DFT results

1. m-hafnium oxide, defect pair of substitutional yttrium on the hafnium site and substitutional sulfur on the oxygen site, charge 0, spin 1/2, on the O site with 3 Hf at a mean 2.08 Å, about C1 symmetry, nucleus: O with 3 Hf at 2.11 to 2.24 Å and 1 Y at 2.32 Å, 2.92 Å from the atom with the most spin: HSE06 (remark: this charge is never the stable one) ¹⁷O isotropic hyperfine coupling constant -13.0 MHz, A_dip(¹⁷O) (A∥ = A_iso + 2A_dip) -5.71 MHz, ¹⁷O quadrupole coupling constant 0.44 MHz, asymmetry of the EFG tensor 0.30, site spin magnetisation (Voronoi-cell integration) 0.038 electrons, s-orbital spin population in the atom's PAW sphere 0.002 electrons
2. monoclinic ZrO2 (P21/c), Ge on Zr's site next to Hf on Zr's site, charge -1, spin 1/2, about C1 symmetry, nucleus: O with 3 Zr at 2.08 to 2.19 Å, 2.57 Å from the atom with the most spin: r2SCAN on HSE06 geometries (remark: this charge is never the stable one; in a test radical the isotropic part was over 25% off the all-electron value) ¹⁷O isotropic hyperfine coupling constant -34.0 MHz, A_dip(¹⁷O) (A∥ = A_iso + 2A_dip) -4.98 MHz
3. β-gallium oxide (No. 12), substitutional antimony on the gallium site, charge +1, spin 1/2, on the Ga site with 6 O at a mean 2.00 Å, about Cs symmetry, nucleus: O with 3 Ga at 1.89 to 2.15 Å and 1 Sb at 2.09 Å, 2.09 Å from the atom with the most spin: DD-PBE0 on HSE06 geometries (remark: this charge is never the stable one) ¹⁷O isotropic hyperfine coupling constant -84.1 MHz, A_dip(¹⁷O) (A∥ = A_iso + 2A_dip) -13.4 MHz, site spin magnetisation (Voronoi-cell integration) 0.082 electrons
4. α-Al2O3 (R-3c), Li on Al's site, charge -1, spin 1/2, about C1 symmetry, nucleus: O with 3 Al at 1.87 to 2.01 Å, with the most spin: r2SCAN on HSE06 geometries (remark: in a test radical the isotropic part was over 25% off the all-electron value) ¹⁷O isotropic hyperfine coupling constant -88.2 MHz, A_dip(¹⁷O) (A∥ = A_iso + 2A_dip) -106 MHz
5. bixbyite yttrium oxide, substitutional zinc on the yttrium site, charge +2, spin 3/2, on the Y site with 6 O at a mean 2.28 Å, about C3 symmetry, nucleus: O with 4 Y at 2.24 to 2.35 Å, 2.73 Å from the atom with the most spin, mean of 3 alike: DD-PBE0 on HSE06 geometries (remark: a lower, rearranged state exists; the ground state is unsure) ¹⁷O isotropic hyperfine coupling constant -3.67 MHz, A_dip(¹⁷O) (A∥ = A_iso + 2A_dip) -4.26 MHz, ¹⁷O quadrupole coupling constant -1.69 MHz, site spin magnetisation (Voronoi-cell integration) 0.074 electrons
6. ZrSiO4 (I41/amd), La on Zr's site next to interstitial H, charge -1, spin 1/2, about C1 symmetry, nucleus: O with 1 Si at 1.60 Å and 2 Zr at 2.15 to 2.20 Å, 2.15 Å from the atom with the most spin: PBEsol on HSE06 geometries (remark: this charge is never the stable one) ¹⁷O isotropic hyperfine coupling constant 5.05 MHz, A_dip(¹⁷O) (A∥ = A_iso + 2A_dip) -1.29 MHz, site spin magnetisation (Voronoi-cell integration) 0.030 electrons
7. HfZrO4 (Pc), La on Zr's site next to Ta on Hf's site, polar orthorhombic phase, Hf and Zr in alternate (001) planes, charge -1, spin 1/2, about C1 symmetry, nucleus: O with 1 Ta at 2.07 Å, 2 Zr at 2.13 to 2.25 Å and 1 Hf at 2.29 Å, 2.07 Å from the atom with the most spin: DD-PBE0 on HSE06 geometries ¹⁷O isotropic hyperfine coupling constant 1.86 MHz, A_dip(¹⁷O) (A∥ = A_iso + 2A_dip) -3.12 MHz, ¹⁷O quadrupole coupling constant -1.66 MHz, site spin magnetisation (Voronoi-cell integration) 0.029 electrons
8. cassiterite (tin dioxide), defect pair of substitutional zinc on the tin site and substitutional nitrogen on the oxygen site, charge -2, spin 1/2, about C2v symmetry, nucleus: O with 3 Sn at 2.06 to 2.09 Å, 2.96 Å from the atom with the most spin, mean of 4 alike: r2SCAN on HSE06 geometries (remark: in a test radical the isotropic part was over 25% off the all-electron value) ¹⁷O isotropic hyperfine coupling constant -3.31 MHz, A_dip(¹⁷O) (A∥ = A_iso + 2A_dip) -2.43 MHz